Computed values

HSE06 hybrid DFT predicts that SnO₂ [Pbcn, #60] has a calculated bandgap of 3.15 eV. In experiments on SnO2 (rutile, P42/mnm), the band gap is 3.54 eV (298 K, direct).
HSE06 hybrid DFT gives LiSrGaN2 [P21/c] a calculated bandgap of 3.06 eV.
HSE06 hybrid DFT gives T2-MgAl₂C₂ [P-3m1, #164] a calculated bandgap of 2.50 eV.
r2SCAN meta-GGA gives Zn₈Sc₃Ti₁₀Ta₃O₄₀ [Pm, #6] a calculated bandgap of 2.91 eV.
HSE06 hybrid DFT gives Ba₁₂HgPt₅O₁₈ [P-1, #2] a calculated bandgap of 1.21 eV.
DFT (PBEsol) predicts that Ti₂GaAl₄Ge [C2/m, #12] has a calculated bandgap of 0.00 eV.
HSE06 hybrid DFT gives Hf₂ZrO₆ [P-31m, #162] a calculated bandgap of 5.12 eV.
HSE06 hybrid DFT predicts that Ca₄Bi₉CdSbO₃₀ [P312, #149] has a calculated bandgap of 2.38 eV.
HSE06 hybrid DFT predicts that MgCdO2 [I-42d] has a calculated bandgap of 2.65 eV.
HSE06 hybrid DFT predicts that Rb₃SnBr₆ [R-3, #148] has a calculated bandgap of 1.07 eV.
HSE06 hybrid DFT predicts that Li₂Mg₂Hg₃Al₂S₉ [P1, #1] has a calculated bandgap of 2.89 eV.
r2SCAN meta-GGA gives Mg₆₃Zn₈GeN₄₈ [P3, #143] a calculated bandgap of 0.54 eV.
HSE06 hybrid DFT gives Ta₂O₃(OH)₄·5H₂O [C2, #5] a calculated bandgap of 5.46 eV.
HSE06 hybrid DFT gives K₃Ba₇₀(BO₃)₂₄P₂₃ [C2/m, #12] a calculated bandgap of 1.54 eV.
r2SCAN meta-GGA predicts that Ti₅N₂ [C2/c, #15] has a calculated bandgap of 0.00 eV.
HSE06 hybrid DFT gives In₂P₂O₇ [P2₁/c, #14] a calculated bandgap of 4.76 eV.